{"compound": "LiF", "system": "biaxially strained by +1% in the (111) plane", "method": "GW (G₀W₀@PBE)", "theoretical Eg [eV]": 13.33, "experiment": "unstrained LiF (rock salt, Fm-3m): band gap = 13.7 eV (mostly low-temperature values)"}